Q: What does r²SCAN+rVV10 give for Th2PuSe3 (P-3m1)?
A: The average QTAIM atomic volume of Th is 24.1 Å3, the average QTAIM atomic volume of Pu is 22.1 Å3 and the average QTAIM atomic volume of Se is 28.1 Å3.

Task: estimate the r²SCAN+rVV10 result for monoclinic TlSn2Cl6 (No. 12).
Answer: PDOS(EF) of thallium 6s orbitals per eV per atom of Tl 0.004, PDOS(EF) of thallium 6p orbitals per eV per atom of Tl 0.009, PDOS(EF) of tin 5s orbitals per eV per atom of Sn 0.23, PDOS(EF) of tin 5p orbitals per eV per atom of Sn 0.088 and PDOS(EF) of chlorine 3p orbitals per eV per atom of Cl 0.097

Task: estimate the r²SCAN+U result for Na2Mn3Cl8 (C2/m).
Answer: effective electron mass in the c direction 1.9 m_e

Task: estimate the r2SCAN result for Sr3AlTi2O9 (P-3m1).
Answer: volume-specific absorption cross-section σ_abs/V of a small sphere in H₂O (400–700 nm) 0.32 μm²/μm³ and volume-specific absorption cross-section σ_abs/V of a small sphere in H₂O (700–1350 nm) 2.5 μm²/μm³

Task: estimate the r2SCAN result for orthorhombic Ca2Pt4Zn5 (No. 69).
Answer: principal component of the electric field gradient at the calcium site 5.05 ×10²¹ V/m², asymmetry parameter of the electric field gradient at Ca 0.31, absolute value of the nuclear quadrupole coupling constant of calcium 4.98 MHz and highest pure quadrupole resonance frequency of calcium 1.06 MHz

Task: estimate the r2SCAN result for HfTiPd2Cu2In2 (P-4m2).
Answer: real dielectric function ε1(633 nm) 2.3 and imaginary permittivity ε″ at 633 nm 14

Task: estimate the r2SCAN result for rhombohedral Ni4Sb3Se5 (No. 146).
Answer: g(EF) 0.51 per eV per atom

Task: estimate the r2SCAN result for tetragonal La2Pd3SnGe4 (No. 115).
Answer: ωp 3.89 eV, rms Fermi velocity ⟨v_F²⟩^(1/2) 6.35 ×10⁵ m/s, ρλ 22.5 ×10⁻¹⁶ Ω m², smallest intraband plasma frequency 1.71 eV, maximum plasma energy ħω_p 4.60 eV and electrical resistivity times electron mean free path (ρ·λ) for transport along the best axis 16.5 ×10⁻¹⁶ Ω m²

Q: What does r2SCAN give for La2Ag4Zn3 (Fmmm)?
A: The interband imaginary permittivity ε″ at 3 eV is 7.2 and the interband imaginary permittivity ε″ at 5 eV is 7.8.

Q: What does r2SCAN give for orthorhombic ordered LaGe0.5Si0.5 (No. 38)?
A: The V/N is 26 Å³/atom.

Q: What does r2SCAN give for orthorhombic Y2Ag4Zn3 (No. 69) (remark: elastically unstable)?
A: The elastic constant C11 is 157 GPa, the elastic constant C12 is 57.1 GPa, the elastic constant C13 is 49.9 GPa, the elastic constant C22 is 155 GPa, the elastic constant C23 is 65.7 GPa and the elastic constant C33 is 155 GPa.

Task: estimate the r2SCAN result for tetragonal PtCuIn4 (No. 123).
Answer: shear modulus 34.1 GPa, Young's modulus 90.3 GPa, Poisson ratio 0.33, density 9.29 g/cm³, incompressibility K 86.1 GPa and Ranganathan–Ostoja-Starzewski anisotropy index 0.03

Q: What does r²SCAN+rVV10 give for Cs2Te2 (Pbam)?
A: The conduction-band effective mass along a is 0.96 m_e, the effective electron mass in the b direction is 1.5 m_e and the effective electron mass in the c direction is 1.9 m_e.

Task: estimate the r2SCAN result for trigonal Ti6ON (No. 163).
Answer: K0 166 GPa

Task: estimate the HSE06 result for CsTlMnCl4 (P21/m).
Answer: calculated smallest direct band-gap energy Eg,dir 4.70 eV and calculated Eg^SOC 4.26 eV

Q: What does r2SCAN give for orthorhombic LaFeAs2 (No. 51)?
A: The arsenic 4s band centre (filled states only, Fermi level at zero) is -11.14 eV, the per-atom electron population of the occupied As(4p) states is 3.6 and the arsenic 4p band centre (filled states only, Fermi level at zero) is -3.34 eV.